DFT results

At the HSE06 on r2SCAN geometries level, a Ga atom (bonded to 5 O at 1.82 to 2.29 Å) in amorphous In-Ga-O with In:Ga = 1:2 (defect-free, melt-quenched sample 3) (remark: such values missed their lab check; a learned potential made the glass; the sign means little, as η is near 1) shows a quadrupole interaction constant C_Q of the ⁷¹Ga nucleus of -24.3 MHz.
At the DFT-r2SCAN level, a Ga atom (bonded to 4 O and 1 H; to 5 O without the defect; 1.92 Å from the defect) at an O vacancy holding two H (charge +2; as one H on metal and a hydroxyl; the missing O was bonded to 3 Ga; nearest metals Ga at 1.7 Å, Ga at 2.1 Å, Ga at 2.9 Å, Ga at 3.3 Å and Ga at 3.4 Å) in amorphous Ga2O3 (remark: such values missed their lab check; a learned potential made the glass) shows a quadrupole interaction constant C_Q of the ⁷¹Ga nucleus of 28.4 MHz and an EFG asymmetry parameter η of 0.37.
At the DFT-r2SCAN level, a Ga atom (bonded to 5 O at 1.83 to 2.17 Å) (the higher in coupling of 2 such) in amorphous In-Ga-Zn-O (In:Ga:Zn = 1:4:1) (defect-free, melt-quenched sample 7) (remark: such values missed their lab check; a learned potential made the glass) shows a quadrupole interaction constant C_Q of the ⁷¹Ga nucleus of 21.5 MHz and an EFG asymmetry parameter η of 0.69.
At the LAK on r2SCAN geometries level, a Ga atom (bonded to 4 O; 3.17 Å from the defect) at an O vacancy holding one H (charge -1; as H on metal; the missing O was bonded to 3 Ga; nearest metals Ga at 1.9 Å, Ga at 2.0 Å, Ga at 2.5 Å, Ga at 2.9 Å and Zn at 3.0 Å) in amorphous Ga-Zn-O with Ga:Zn = 5:1 (remark: such values missed their lab check; a learned potential made the glass; metals trap two of the electrons; includes a lasting rearrangement of the glass; the sign means little, as η is near 1) shows a quadrupole interaction constant C_Q of the ⁷¹Ga nucleus of 11.1 MHz.